DFT results

Within DFT (r2SCAN), ordered Al₀.₅In₀.₅Sc (space group Cmcm, #63) is found to have an electronic density of states near the Fermi level (within about 0.2 eV) of 0.506 states/eV per atom.
IrAg3 (space group Cmmm) was studied in r2SCAN+SOC, where its electronic density of states near the Fermi level (within about 0.2 eV) equals 0.613 states/eV per atom and its average Fermi velocity equals 3.908 10⁵ m/s.
Within DFT (r2SCAN), Mg6Ir2Cu (space group P-3m1) is found to have an electronic density of states near the Fermi level (within about 0.2 eV) of 0.401 states/eV per atom.
Within DFT-PBEsol, Ir₂Si (space group P6̄2m, #189) is found to have an electronic density of states near the Fermi level (within about 0.2 eV) of 0.855 states/eV per atom.